DFT results

We ran HSE06 on r²SCAN+rVV10 geometries on a CuInP2S6-type monolayer of CuBiP2S6 in its polar form (the polar form is taken with its dipole pointing up, in an applied vertical field D/ε0, positive upward, atoms held fixed) (remark: not checked against measurements) and found that its slope of the potential step versus applied field (out-of-plane electronic polarizability per unit area divided by ε_0) is 5.18 angstrom.

We ran HSE06 on r²SCAN+rVV10 geometries on a CuInP2S6-type monolayer of CuGaP2S6 in its polar form (the polar form is taken with its dipole pointing up, in an applied vertical field D/ε0, positive upward, atoms held fixed) (remark: not checked against measurements) and found that its slope of the potential step versus applied field (out-of-plane electronic polarizability per unit area divided by ε_0) is 4.99 angstrom.

We ran HSE06 on r²SCAN+rVV10 geometries on a CuInP2S6-type monolayer of AgBiP2Se6 in its polar form (the polar form is taken with its dipole pointing up, in an applied vertical field D/ε0, positive upward, atoms held fixed) (remark: not checked against measurements) and found that its slope of the potential step versus applied field (out-of-plane electronic polarizability per unit area divided by ε_0) is 5.55 angstrom.